Calculated properties

We ran DFT-PBE on rhombohedral Hf2CN in R-3m and found that its bulk resistivity × MFP, basal plane is 10.23 10⁻¹⁶ Ω m² and its ρλ along the c-axis is 10.93 10⁻¹⁶ Ω m².
We ran rev-vdW-DF2 on monoclinic PdPtSe4 in P21/c ((001) in-plane biaxial strain of +2%) and found that its calculated band gap E_g is 0.00 eV.
We ran DFT-PBEsol on monoclinic ordered CuIn0.5Ga0.5O2 in P2/m (remark: doubtful) and found that its directionally averaged hole effective mass (harmonic mean) is 1.072 mₑ.
When TaNb2B2 in P4/mbm (+1.5% biaxial strain in the (001) plane) is calculated with vdW-DF-C09, the calculated band gap E_g is 0.00 eV.
We ran PET-OMAD-S (machine-learned potential) on Pd4Se3S5 in R3 (-1.6% biaxial strain in the (0001) plane) and found that its volume per atom is 17.5 Å3/atom.
We ran DFT (r2SCAN) on cubic Zn2ScAu in Fm-3m (remark: without LO-TO splitting) and found that its highest phonon wavenumber at q = 0 (without LO–TO splitting) is 249 cm-1.
We ran DFT (LDA) on trigonal In2NAs in P3m1 (remark: doubtful) and found that its mean Fermi speed is 3.518 10⁵ m/s.
We ran DFT-PBEsol on Hg3Se2Te in P3m1 and found that its volume per atom is 30.9 Å3/atom.
When tetragonal lithium hexafluoromanganate(IV) (Li2MnF6) in P42/mnm is calculated with DFT-PBEsol, the ρ is 3.310 g/cm^3, the mean distance to the closest neighbouring atom is 1.857 Å, the length of lattice vector a is 4.570 Å, the lattice parameter c is 8.781 Å and the mean distance between the manganese site and the 6 closest atoms is 1.816 Å.
We ran DFT-PBEsol on tetragonal PtFe2Ru in P4/mmm and found that its E_f is -0.01 eV atom⁻¹.
When monoclinic In2GeSiO7 in Cm (+1% strain applied along the [010] axis) is calculated with SevenNet-l3i5 (machine-learned potential), the volume per atom is 12.9 Å3/atom.
Experimentally, NaBF4 (Cmcm) has a formation enthalpy of -1774 kJ/mol (single crystal, 298 K). We ran AM05 on orthorhombic sodium tetrafluoroborate (remark: doubtful: it includes the strain energy of another functional's geometry) and found that its E_f is -2.96 eV atom⁻¹.